DFT results

Q: What does DFT-PBEsol give for the (100) surface of Hf3Zn3N (Fd-3m)?
A: The surface energy is 2.15 J m-2.